DFT results

With one-shot HSE06 on r2SCAN+rVV10 orbitals and geometries, we obtain for an m-ZrO₂ (111) slab in vacuum (P21/c, 5 cation layers) (with 4 H2O taken up on each face per 49 Å² cell) (remark: not checked against measurements; sensitive to the arrangement of H; the k-mesh can miss a band edge) an ionisation potential averaged over the two faces of 7.14 eV, an electron affinity referenced to the mean vacuum level of the two surfaces of 1.67 eV and a theoretical band gap E_g (counting any surface states) of 5.48 eV.
Calculations on an m-HfO₂ (110) slab in vacuum (P21/c, 8 cation layers) (with 3 × (O replaced by NH) on each face per 38 Å² cell) with HSE06 on r2SCAN+rVV10 geometries (remark: not checked against measurements; sensitive to the arrangement of H; the k-mesh can miss a band edge) yield an ionisation potential averaged over the two faces of 5.21 eV, an electron affinity referenced to the mean vacuum level of the two surfaces of 1.10 eV and a theoretical band gap E_g (counting any surface states) of 4.10 eV.
With r2SCAN+rVV10, we obtain for an m-Hf₀.₅Zr₀.₅O₂ (100) slab in vacuum (P21/c, 6 cation layers) (Hf and Zr in alternate planes, 1×2 cell, bare) (remark: not checked against measurements; the k-mesh can miss a band edge) an ionisation potential averaged over the two faces of 7.53 eV, an electron affinity referenced to the mean vacuum level of the two surfaces of 3.54 eV and a theoretical band gap E_g (counting any surface states) of 3.99 eV.